First-principles data

[PBEsol ΔSCF on HSE06 geometries] SiO2/Si3N4 stack, N atom (bonded to 3 Si at 1.77 to 1.81 Å; 4.6 Å from the defect's centre; 5.2 Å into the amorphous Si3N4 from the other interface) at an N vacancy (charge 0; spin moment 1 μB; 6.2 Å into the amorphous Si3N4 from the interface) in a stack (remark: atoms' shifts narrowly missed their lab check; one small model of the interface): initial-state N 1s CLS vs. the mean line of the defect-free a-Si3N4 interior = 0.70 eV, N 1s binding energy shift arising from final-state effects, relative to the average line inside the amorphous Si3N4 in the absence of the defect = -0.24 eV
[r2SCAN ΔSCF on r2SCAN+rVV10 geometries] pristine AlN (10-10) facet, surface N atom (bonded to 3 Al, and to Cl of the adsorbate; level with the adsorbate-free surface's top heavy atom) beside reacted Cl2 (split into Cl (on Al) and Cl (on N)), adsorbate coverage of 1.08 per nm² (remark: its lab check passed, but had no case like this; other products may be lower): initial-state component of the N 1s binding energy shift with respect to the substrate line = 2.12 eV